Simulation summary

Calculations on FeTa₇ (#229) with HSE12s yield a minimum optical phonon frequency ω_min at the Γ point (imaginary modes negative) of 56.61 cm⁻¹. Calculations on Co₂FePd (#123) with vdW-DF-cx yield a total magnetic moment per atom of 1.60 μ_B/atom.